Simulation summary

Compound	Space group	System	Theory	Remark	Ionization potential [eV]
WMoS$_2$Te$_2$	-	2D form	PBEsol	doubtful	5.8
GeSe$_2$(110) surface	I$\bar{4}$2d	6.4 Å slab	PBE	-	5.9
InAuSb2	P3m1	(11-20) surface, 6.4 Å film	PBE	-	4.6
BiSbSeTe$_2$	-	2D form	HSE06	-	5.5
CsKTe3	Cmc21	(110) surface, 13.9 Å film	PBE	-	4.3
GaAlO$_3$(11$\bar{2}$0) surface	R$\bar{3}$	4.9 Å slab	PBE	-	6.7
alpha-Al$_2$O$_3$(0001) surface	-	8.7 Å slab	r2SCAN	-	7.0
PtSSe	P2$_1$/m	2D form, 1-layer-thick film	PBE+D3(BJ)	-	5.9
MgGeP2	I-42d	(110) surface, 4.1 Å film	PBE	-	5.7
Sn3S2Se4	C2/m	sheet, 1 layer	PBE+D3(BJ)	-	6.0
SiSn(110) surface	F$\bar{4}$3m	H-passivated thin film, t = 4.3 Å	PBE	-	5.0
t-HfO$_2$(100) surface	-	10.7 Å slab	r2SCAN	-	6.0